SnGe [R-3m], -1% biaxial strain in the (0001) plane by r2SCAN meta-GGA -> calculated band-gap energy 0.00 eV